Calculated properties

* Ti₂SiN in P6₃/mmc: r²SCAN K_0 193 GPa